DFT results

Compound  Space group  Theory  Electron effective mass [m_0]
LiH3O2  C2/m  HSE06+D3  0.55